{"compound": "As₂Se₃ in non-crystalline form", "system": "reaction Se-Se + HCl → Se-Cl + H-Se of one molecule with one Se-Se bond, single bond picked as typical, 2.35 Å, attacked Se with Se/As neighbour counts 1/1, leaving Se with Se/As counts 1/1, angle 103° to the bond", "method": "rev-vdW-DF2 on r2SCAN+rVV10 geometries", "remark": "the same calculation in r2SCAN+rVV10 missed its lab check on reaction energies; a learned potential made the glass", "reaction energy (from the free gas and the empty glass, negative if favourable) [eV]": 1.07}
{"compound": "In_Hf near the a-HfO₂/a-InGaZnO₄ interface", "system": "interface 1, depth 2.1 Å into a-HfO₂, 7 oxygen neighbors", "method": "HISS", "remark": "one site in one model; shallow levels aren't counted", "stable charge with the Fermi level at the VBM of amorphous InGaZnO4 [e]": 1, "stable charge with the Fermi level at the CBM of amorphous InGaZnO4 [e]": -1}